When PtPdCo2Ni2 in Imm2 is calculated with HSE06, the density of states within about 0.4 eV of the Fermi level is 0.226 states/eV per atom, the spin polarisation near the Fermi level is 14.46 %, the highest zone-centre vibration of the computed cell is 416.0 cm⁻¹ and the largest spin moment on one atom is 2.278 μB.
When Zr5TiSn2 in I4/mmm is calculated with PBEsol, the density of states within about 0.4 eV of the Fermi level is 1.257 states/eV per atom, the shear modulus (Hill average) is 31.56 GPa, the Young's modulus (Hill average) is 86.42 GPa, the highest zone-centre vibration of the computed cell is 212.8 cm⁻¹, the energy of mixing from Ti3Sn and Zr3Sn in the Pm-3m structure is 17.20 meV/atom and the Poisson's ratio (Hill average) is 0.369.
When Ga3In2Bi3Sb2 in C2 is calculated with r2SCAN, the density of states within about 0.4 eV of the Fermi level is 0.050 states/eV per atom and the highest zone-centre vibration of the computed cell is 203.5 cm⁻¹.
When Sc6Si2Te3Se in C2 is calculated with r2SCAN, the density of states within about 0.4 eV of the Fermi level is 0.393 states/eV per atom, the highest zone-centre vibration of the computed cell is 351.0 cm⁻¹ and the energy of mixing from Sc3SiSe2 and Sc3SiTe2 in the Immm structure is 12.45 meV/atom.
When Y3Ga5O4 in C2 is calculated with TM, the density of states within about 0.4 eV of the Fermi level is 0.300 states/eV per atom.
When rock-salt GaTe in Fm-3m is calculated with HSE06, the density of states within about 0.4 eV of the Fermi level is 0.388 states/eV per atom.
We ran HISS on B1 CrC and found that its density of states within about 0.4 eV of the Fermi level is 0.131 states/eV per atom, its spin polarisation near the Fermi level is 80.31 %, its highest zone-centre vibration of the computed cell is 565.0 cm⁻¹ and its largest spin moment on one atom is 2.551 μB.
When Cd2N2Se3S3 in P1 is calculated with TASK, the density of states within about 0.4 eV of the Fermi level is 0.167 states/eV per atom.